Simulation summary

r2SCAN+rVV10 predicts that the neutral magnesium vacancy (6-fold site) in Mg₃Ni₄P₄ in C2/m, #12 (relative to the pure elements, supercell of 33 atoms) has a formation energy of 1.39 eV.
DFT (LDA) gives the neutral zirconium vacancy (14-fold site) in Zr₅AgIn₃ in P6₃/mcm, #193 (relative to the pure elements, supercell of 36 atoms) (remark: doubtful: it includes the strain energy of another functional's geometry) a formation energy of 2.85 eV.